Cd2O4Si (C2/m, no. 12) | PBEsol | lowest zone-centre optic mode frequency (negative when imaginary): 72.69 cm⁻¹
CuNiRhSi (F-43m, no. 216) | PBEsol | lowest zone-centre optic mode frequency (negative when imaginary): 182.5 cm⁻¹